Computed values

| Formula | System | Functional | Remark | Result |
|---|---|---|---|---|
| an antiparallel bilayer of H-WTe2 on HfS2 sliding from AbC AcA to AbC BaB stacking | sites lettered from the bottom, anions in capitals, strained to a common lattice | r2SCAN+rVV10 | not checked against measurements; rough, as the gap is nearly or fully closed | change in the electrostatic potential step (top vacuum minus bottom vacuum) 1.2 mV; half the magnitude of the change in 2D out-of-plane polarization on switching 0.005 pC/m; interlayer binding energy (in AbC AcA stacking) 20.00 meV/Å²; sliding barrier (out of AbC AcA stacking) 29.76 meV per unit cell; sliding barrier per area (out of AbC AcA stacking) 2.678 meV/Å²; interlayer sliding barrier, starting from the AbC BaB stacking 3.00 meV per unit cell |
| two-layer MoSSe stack with atomic planes S, Mo, Se, Se, Mo, S from bottom to top, under interlayer sliding from AbA BcB into AbA CaC stacking | -4% equibiaxial strain, bottom-up stacking notation, uppercase anions | HSE06-D3(BJ) on r2SCAN+rVV10 geometries | not checked against measurements | change in the electrostatic potential step (top vacuum minus bottom vacuum) 42.7 mV; half the magnitude of the change in 2D out-of-plane polarization on switching 0.189 pC/m |
| ZrSSe (Se-Zr-S from the bottom) on ZrS2 bilayer sliding from AbC AbC to AbC BcA stacking | site order bottom to top, uppercase = anion, coherently strained layers | HSE06-D3(BJ) on r2SCAN+rVV10 geometries | not checked against measurements | change in the electrostatic potential step (top vacuum minus bottom vacuum) 37.9 mV; half the magnitude of the change in 2D out-of-plane polarization on switching 0.168 pC/m |